formula, symmetry, case, theory, remark, result
pristine AlN(10-10), -, "ordered monolayer of the thiol C12H26S (R-SH → RS* + H*, R = dodecyl, H* on a surface anion), 3.24 molecules/nm², 1 per cell", r2SCAN+rVV10 on rev-vdW-DF2 geometries, this kind of calculation missed its lab check; such changes were mostly too negative, "surface-dipole contribution to the work function change on coating (vacuum-level step, no band bending) -0.86 eV"
surface reaction Al(N(CH3)2)Cl(ads) → Al(N(CH3)2)(ads) + Cl(ads) on IrAl(110) with Al/Ir termination, -, -, optB88-vdW//rev-vdW-DF2, the same calculation in rev-vdW-DF2 missed its lab check, activation energy (Ea) relative to the adsorbed reactant state 0.93 eV
palladium monosilicide, Pnma, interstitial Pd, RPBE + transition-state theory with r2SCAN vibrations, the same calculation in r2SCAN missed its lab check on diffusion in compounds, "lg D of the migrating defect in the [001] direction (c axis), D in cm² s⁻¹, 300 °C -13.7"
rutile TiO2 with 1 Ba for Ti and 1 O vacancy in 12 formula units, -, "lowest arrangement found, stress-free, space group P1, the ideal rutile cell's axes a ≤ b", DFT-LDA, not checked against measurements; the rutile cell is probably only metastable; the rutile cell is partly reconstructed; the rutile cell can't hold a distortion that may lower it, a 4.565 angstrom; b-axis lattice constant 4.702 angstrom; c-axis length 2.926 angstrom; formula-unit volume 31.36 Å^3; max. cell-angle deviation from 90° 2.4 degrees
bare Si(100) p(2×2) surface with tilted dimers, -, "intact adsorbed Ti(OMe)4, surface coverage 0.85 nm⁻²", r2SCAN on r2SCAN+rVV10 geometries, -, vacuum-level shift upon adsorption (vs. the adsorbate-free surface) -1.32 eV
adsorbate-free Mo (110) facet, -, "Hf atom (bonded to 4 F, and to Mo of the surface) of intact adsorbed HfF4, surface coverage 0.89 nm⁻²", PBEsol ΔSCF on r2SCAN+rVV10 geometries, "its lab check passed, but had no case like this; its calibration, in a metal, may not carry over; less sure for a transition metal in a compound", "Hf 4f7/2 BE (vs. EF, one-point calibration to experiment) 15.60 eV"
a 6-atom Rh cluster on β-Si3N4(10-10) with 4.5 NH2 and 4.5 NH per nm², -, "lowest form found, unreacted with the surface", DFT (PBEsol), the same calculation in r2SCAN+rVV10 missed its lab check; an atom lies within the surface; may include a change of the surface itself, energy required to detach a single atom from the cluster onto the bare surface as an isolated adatom 2.31 eV
OH⁻-mediated Si–O bond scission in the SiO2 model cluster Si(OH)2F-OSi(OH)3 in water, -, "3 added explicit waters, c(etchant) = 1 mol/L, along the associative path", B3LYP-D4/C-PCM, this method missed its lab check, increase in Gibbs energy at 25 °C across the pair of points setting the barrier in ωB97M-V 36.7 kJ mol⁻¹
organosilicate glass (SiCOH) with CH3/Si = 2/3 (Si27C18O45H54 model), -, "reaction Si-CH3 + H2 → Si-H + CH4 of one molecule with one Si-CH3 bond, site selected for a low-lying product state, Si–C distance 1.84 Å, first shell of 3 O and 1 C for the attacked Si, 3 H and 1 Si for the leaving C, Si–C–neighbor angles 107°, 112°, 113°", rev-vdW-DF2 on r2SCAN+rVV10 geometries, the same calculation in r2SCAN+rVV10 missed its lab check on reaction energies; the glass is a bond-switching model, E(reacted glass) + E(gas-phase by-product) − E(pristine glass) − E(gas-phase reactant) -0.18 eV
SiCl2N(CH3)2 adsorbed on C49 TiSi2(021) with Si termination (a < c < b setting), -, -, RPBE//rev-vdW-DF2, the same calculation in rev-vdW-DF2 missed its lab check, "E_f vs. CH4(g), NH3(g), SiH4(g), HCl(g) and H2(g) 0.66 eV"
amorphous phase of In-Ga-Zn-O with 3:1:2 cation stoichiometry, -, "In atom (with a share of the trapped electrons; neighbours O at 2.15, 2.16, 2.22 and 2.31 Å; nearest metal In at 2.82 Å; 2.38 Å from the defect) at interstitial H (charge -1; as a hydroxyl; nearest metals Zn at 2.3 Å, In at 2.4 Å, In at 2.7 Å, In at 2.8 Å and In at 3.0 Å)", r2SCAN meta-GGA, "a learned potential made the glass; metals trap two of the electrons, and in HSE06 such forms are almost never as stable as charge +1; includes a lasting rearrangement of the glass", number of s electrons gained within the atom's sphere on introducing the defect 0.11
Fe, Im-3m, "in tension along [111], other stresses relaxed", DFT (PBEsol), past the first instability in PBEsol, transverse strain perpendicular to the loading direction and to [1-10] at 25% tensile strain -4.9 %; transverse strain perpendicular to the loading direction and to [1-10] at 27.5% tensile strain -5.3 %; transverse strain perpendicular to the loading direction and to [1-10] at 30% tensile strain -5.7 %; transverse strain perpendicular to the loading direction and to [1-10] at 32.5% tensile strain -6.2 %; transverse strain perpendicular to the loading direction and to [1-10] at 35% tensile strain -6.6 %
amorphous Al2O3 with 7.2 OH/nm², -, "reaction O-H* + Ru(EtCp)2 → O-Ru(EtCp)* + EtCpH (Ru(EtCp)2 = bis(ethylcyclopentadienyl)ruthenium) at a full inhibitor layer of bis(dimethylamino)dimethylsilane (bound by SiMe2(NMe2)2 + H* → SiC4H12N* + C2H7N; 1.8 per nm²), 1.11 nm² periodic slab model", r2SCAN+rVV10, one patch of a glass that a learned potential made; the slab has a lower form, "r‡(H–C) for the reacting atoms 1.31 angstrom; r‡(Ru–O) for the reacting atoms 2.11 angstrom; r‡(O–H) for the reacting atoms 1.32 angstrom; shortest reacting Ru–C distance at the TS (of 5) 2.21 angstrom; transition-state Ru···C separation, maximum of 5 reacting pairs 3.20 angstrom"
amorphous ternary oxide containing indium and zinc in a mole ratio of 1 to 1, -, "Zn atom (bonded to 4 O and 1 H; to 4 O without the defect; 2.17 Å from the defect) at an O vacancy holding one H (charge +1; as H on metal; the missing O was bonded to 1 In and 3 Zn; nearest metals Zn at 1.9 Å, Zn at 2.0 Å, Zn at 2.2 Å, In at 2.4 Å and Zn at 3.0 Å)", r2SCAN meta-GGA, such values missed their lab check; a learned potential made the glass, ⁶⁷Zn NQCC (C_Q) -13.5 MHz; EFG tensor asymmetry 0.85
the fcc Cu(111) / Pnma Ru2Si(010) junction, -, "listed from the bottom up, matched at 20:3 surface cells, strained by up to 1.8%, each crystal's close-packed rows turned from the last one's by 2°", RPBE, the same calculation in r2SCAN missed its lab check; an idealized interface, Wad (Ru2Si on Cu) 2.18 J m-2
gas-phase dissociation TaF4(OiPr) → TaF3(OiPr) + F, -, -, r2SCAN-D4//ωB97X-D3(BJ), not checked against measurements, bond cleavage energy at 0 K 6.14 eV